Crystal; Space group; System; Method; Lowest optical phonon at the zone centre (negative if imaginary) [cm⁻¹]
Ir2InGa; P4/mmm; -; DFT (r2SCAN); 65.63
Nb2GaAl3; R-3m; at 3 GPa; DFT (PBEsol); 95.23
Ca2Zn3; P-3m1; -; vdW-DF-cx; 85.44
SnGe; P-6m2; -; DFT (r2SCAN); 29.13